Q: What does DFT-r2SCAN give for an interstitial sodium atom (Na_i) in cubic boron nitride (defect charge of +1)?
A: The Na–B distance to the 4 nearest B neighbors is 1.79 Å, the harmonic sodium–boron stretch constant for the 4 closest boron atoms is 17.5 eV/Å², the Na–N distance to the 6 nearest N neighbors is 1.91 Å and the harmonic sodium–nitrogen stretch constant for the 6 closest nitrogen atoms is 14.8 eV/Å².